Computed values

With GGA-PBEsol, we obtain for neutral H at an interstitial site in Ca6LaTe8 (calcium lanthanum telluride) in #139 (30 atoms per supercell, pure elements as reference) a defect formation energy of 0.02 eV.
Calculations on neutral H at an interstitial site in HfNi6Si4 (hafnium nickel silicide) in #187 (33 atoms per supercell, pure elements as reference) with r2SCAN+rVV10 yield a defect formation energy of 0.70 eV.
With r2SCAN+D3(BJ), we obtain for a neutral Te-on-Se antisite (6-fold site) in Sb6Se2Te7 in #8 (45 atoms per supercell, pure elements as reference) a defect formation energy of 0.34 eV.
Calculations on a neutral C vacancy in Zr5AlC2 (zirconium aluminum carbide) in #187 (32 atoms per supercell, pure elements as reference) with r²SCAN yield a defect formation energy of 3.04 eV.
With GGA-PBEsol, we obtain for a neutral Pd vacancy (site 1 of 5) in ZrPd14Sn intermetallic in #123 (32 atoms per supercell, pure elements as reference) a defect formation energy of 1.72 eV.
Calculations on a neutral Ir-on-Zn antisite in Y2Ir3Zn in R-3m (24-atom cell, from the pure elements) with r²SCAN yield a defect formation energy of -0.49 eV.
With r²SCAN, we obtain for neutral H at an interstitial site in YbP (ytterbium phosphide) in #225 (32-atom simulation cell, P-rich chemical potentials) (remark: doubtful) a defect formation energy of -0.12 eV.
Calculations on a neutral Pd-on-Se antisite in PdBiSe in P213 (24-atom cell, from the pure elements) with MACE-MPA-0 (machine-learned potential) yield a defect formation energy of 1.18 eV.